DFT results

When the $\mathrm{Ti_{Al}}$–$\mathrm{Be_{Al}}$ pair in aluminum nitride (charge -1, spin 1/2, about Cs symmetry, nucleus: Al with 4 N at 1.85 to 1.92 Å, 3.07 Å from the atom with the most spin, mean of 2 alike) is calculated with PBEsol on HSE06 geometries (remark: the isotropic part lacks core polarization), the isotropic component of the aluminum-27 hyperfine interaction is 4.62 MHz and the ²⁷Al anisotropic hyperfine constant b (A∥ = a + 2b) is 1.01 MHz.
When the $\mathrm{Si_{Al}}$–$\mathrm{C_{O}}$ pair in alpha-alumina in R$\bar{3}$c (charge 0, spin 1/2, about C1 symmetry, nucleus: Al with 5 O at 1.87 to 2.05 Å and 1 C at 2.04 Å, 2.04 Å from the atom with the most spin) is calculated with DD-PBE0 on HSE06 geometries (remark: the isotropic part lacks core polarization), the isotropic component of the aluminum-27 hyperfine interaction is 66.7 MHz and the ²⁷Al anisotropic hyperfine constant b (A∥ = a + 2b) is 7.41 MHz.